Computed values

GGA-PBEsol run on Cs2H2SSe (P-1, triclinic) finished: photon energy at which the absorption coefficient reaches 10 μm⁻¹ = 3.672 eV, R at 589 nm = 10.53 %, n(589 nm) = 1.961, Im(ñ) at 589 nm = 0.000, n(193 nm) = 2.164, Im(ñ) at 193 nm = 0.730
HSE06 hybrid DFT run on ZrHfSr2O6 (P4/m, tetragonal) finished: photon energy at which the absorption coefficient reaches 10 μm⁻¹ = 5.637 eV, R at 589 nm = 12.21 %, n(589 nm) = 2.074, Im(ñ) at 589 nm = 0.000, n(193 nm) = 2.718, Im(ñ) at 193 nm = 0.557